Formula, Space group, System, Functional, Remark, ΔE vs. competing-phase mixture (BEEF-vdW) [meV/atom]
Ta4Os, I4/m, compare: mixture, BEEF-vdW against the same mixture relaxed again, -, 10
rhombohedral Y6Hf7P14, R-3, compare: mixture, BEEF-vdW against the same mixture relaxed again, -, 34
hexagonal Sc3B4Cl, P-6m2, compare: mixture, BEEF-vdW against the same mixture relaxed again, -, 35
hexagonal CsLi2Zn10Al3, P-62m, compare: mixture, BEEF-vdW against the same mixture relaxed again, relaxed again to a volume 9% larger than its try's, 5
trigonal Li3Ag9Te2, P-3, compare: mixture, BEEF-vdW against the same mixture relaxed again, -, 51
hexagonal W6Re2PtC7, P-6m2, compare: mixture, BEEF-vdW against the same mixture relaxed again, -, 59
MnNi8Zn3N3, P4/mmm, compare: mixture, BEEF-vdW against the same mixture, -, 21
tetragonal Nb2MoGe, P42/mmc, compare: mixture, BEEF-vdW against the same mixture relaxed again, -, 60
Sc3Zr2N, P63/mmc, compare: mixture, BEEF-vdW against the same mixture relaxed again, -, 51
Heusler Fe2TiAl, -, compare: mixture, BEEF-vdW against the same mixture relaxed again, -, -81
monoclinic PrC12Br2, C2/m, compare: mixture, BEEF-vdW against the same mixture relaxed again, -, 46
Cs3Bi7O9Te3, P63, compare: mixture, BEEF-vdW against the same mixture relaxed again, -, 31
tetragonal NdFeSi, P4/nmm, compare: mixture, BEEF-vdW against the same mixture relaxed again, -, -20
orthorhombic WMo2Ni3Pd3, Pmmn, compare: mixture, BEEF-vdW against the same mixture relaxed again, -, 39
Ti2PSe2, P-3m1, compare: mixture, BEEF-vdW against the same mixture relaxed again, -, 11
orthorhombic Ti3BN, Pnma, compare: mixture, BEEF-vdW against the same mixture relaxed again, -, 18
tetragonal Ca2Pd9Hg, P4/mmm, compare: mixture, BEEF-vdW against the same mixture, -, 22
tetragonal TiTa4Si2Sb, I4/mcm, compare: mixture, BEEF-vdW against the same mixture relaxed again, -, 57
monoclinic Ag7Hg(AsO4)(SO4)Te2, P21, compare: mixture, BEEF-vdW against the same mixture relaxed again, relaxed again to a volume 8% larger than its try's, 72
Mn3Ni3Al2, R3m, compare: mixture, BEEF-vdW against the same mixture relaxed again, -, 19